Crystal	System	Method	Remark	Result
otherwise H-covered AlN(0001)	reaction GeH4(g) + NH2* → NH(GeH3)* + H2(g) (exchange with a surface group; the two bonds swap partners) at a surface Al atom, H on three top atoms in four, a neighbouring Al bears H, 1.00 nm² cell	HSE06-D3(BJ)//r2SCAN+rVV10	not checked against measurements; a higher saddle may lie on the way; a lower path may exist; the surface rearranged as it relaxed	activation barrier (from the adsorbed state) 3.44 eV; transition-state energy (relative to the separated reactants) 2.50 eV; reverse barrier (from the adsorbed products) 2.65 eV
Si₂N₂O in the amorphous state	reaction Si-N + CH3OH → Si-OCH3 + H-N of one molecule with one Si-N bond, single site selected for a low product, r(Si–N) = 1.74 Å, 1 O + 3 N on the attacked Si, 3 Si on the leaving N, angles to the bond 115°/121°	r2SCAN on r2SCAN+rVV10 geometries	barely checked against measurements; a learned potential made the glass; other bonds change too; probably about 0.2 eV too low, to judge by coupled cluster on molecules; includes the molecule's move from another atom, where it may react more easily; the attacked bond doesn't fully break	activation barrier (from the molecule's lowest state beside the bond) 1.69 eV
Si₀.₅Ge₀.₅(100)(2×1) with one Cl per dimer atom	etch step Cl2(g) → Cl (held as an anion, near the surface but with no covalent bond to it) + Cl (on its neighbour Si and a further Ge), with the surface's Si-Ge parted (the first reaction of Cl2 near the Si-Si back bond of (*Ge)(*Si)SiCl2; once the site has reacted with 1 Cl2), lateral cell area of 1.22 nm²	RPBE//r2SCAN+rVV10	r2SCAN+rVV10 missed its lab check on barriers; a higher saddle may lie on the way; another bond may react more easily; includes the strain of a crowded layer; one random arrangement of the alloy	activation barrier (from the adsorbed state) 1.27 eV; transition-state energy (relative to the separated reactants) 1.41 eV; reverse barrier 0.18 eV; overall barrier (largest rise from any state to a later one) 1.41 eV
Ge(100)-2×1 with both atoms of every dimer capped by a single H	reaction Ge-H* + SiH(NMe2)3 → Ge-NMe2* + SiH2(NMe2)2 (ligand's swap with surface hydrogen), 1.28 nm² slab cell	HSE06-D3(BJ)//r2SCAN+rVV10	not checked against measurements; a lower path may exist	activation barrier (from the adsorbed state) 1.41 eV; transition-state energy (relative to the separated reactants) 0.69 eV; reverse barrier (from the adsorbed products) 0.76 eV; overall barrier (largest rise from any state to a later one, desorption included) 1.41 eV